Simulation summary

[r2SCAN+D3(BJ)-ATM] NaAl2BiO6 (#146): formation enthalpy = -2.23 eV atom⁻¹
[HSEsol] Au3Ag4 (#71): electronic DOS in a window of about ±0.2 eV centered on the Fermi energy = 0.202 states/eV per atom
[PBEsol] InGa5NPSb4 (#25): formation enthalpy = -0.10 eV atom⁻¹
[PBEsol] CsKRbLaI6 (#146): isotropic shear modulus μ (Hill approximation) = 2.20 GPa, Hill-averaged Young's modulus = 6.01 GPa, C11 = 11.85 GPa, C12 = 8.42 GPa, C13 = 5.63 GPa, C33 = 8.04 GPa